First-principles data

Compound	System	Method	Remark	Adsorption energy (negative if bound) [eV]
AlMeCl2 adsorbed on Si(100)-(2×1), with one H on each dimer atom	coverage 0.85 per nm², intact	ωB97M-V//r²SCAN+rVV10	not checked against measurements; counts from the monomer, though the vapour can be largely dimers	-0.74